We ran HSE03 on NbVAu<sub>2</sub> in P4/mmm, no. 123 (ε<sub>biax</sub> = +0.75% in the (110) plane) and found that its lowest zone-center optical phonon frequency (negative if imaginary) is 70.10 cm⁻¹.
We ran hybrid DFT (HSE06) on Zr<sub>6</sub>AuGa in Pm-3, no. 200 and found that its computed bandgap energy is 0.00 eV.
We ran DFT (r2SCAN) on BeTlAlSe<sub>4</sub> in I-4, no. 82 and found that its E<sub>f</sub> is -0.71 eV/atom.
We ran DD-r2SCANH on K2TaNbO6 in R3m and found that its computed smallest direct gap is 3.817 eV.
When PtAl in Pmmn, no. 59 is calculated with DFT (PBEsol) (remark: without LO-TO splitting), the highest phonon wavenumber at q = 0 (without LO–TO splitting) is 338 cm⁻¹.
When GaAl<sub>4</sub>P<sub>5</sub> in I-4, no. 82 (ε<sub>biax</sub> = -1.6% in the (001) plane) is calculated with DFT (r2SCAN), the strain energy is 4.841 meV per atom and the ⟨σ<sub>∥</sub>⟩ (tension positive) is -2.381 GPa.
We ran hybrid DFT (HSE06) on La<sub>2</sub>PdNiSb<sub>2</sub> in P-6m2, no. 187 and found that its density of states within about 0.2 eV of the Fermi energy is 0.317 states/eV per atom.
We ran DFT (r2SCAN) on Hf<sub>4</sub>SnC<sub>2</sub>Se in P-6m2, no. 187 and found that its E<sub>f</sub> is -1.09 eV/atom.